Simulation summary

According to r²SCAN+rVV10, a Zr atom (in C9H17N2Zr; bonded to 2 N and 5 C, and to O of the surface) of the adsorbed product of the step O-H* + ZrCp(NMe2)3 → O-Zr(C5H5)(NMe2)2* + HNMe2 on non-crystalline Ta₂O₅ carrying 4.7 OH per nm² of surface (areal coverage of 0.79 per square nanometer) (remark: one small patch, and a learned potential made the glass; the surface is metastable, as it has a lower form; the product may have lower forms) has a shortest Zr–N bond length of 2.01 Å, a distance from Zr to its farthest bonded N neighbor of 2.05 Å, a shortest Zr–C bond length of 2.52 Å, a distance from Zr to its farthest bonded C neighbor of 2.58 Å, a Zr(adsorbate)-O(surface) bond distance of 2.07 Å and a vertical offset Δz from the highest non-H atom of the pre-adsorption surface of 1.2 Å.